DFT results

Task: estimate the HSE06+D3(BJ) result for monoclinic C₁₀H₆Tl₂F₄N₄ in C2/m (at 2 GPa).
Answer: lowest optical phonon frequency at Γ (imaginary shown as negative) 22.15 1/cm

Task: estimate the SevenNet-l3i5 (machine-learned potential) result for Au7Co in Fm-3m (remark: not the ground state).
Answer: formation energy per atom 0.1 eV per atom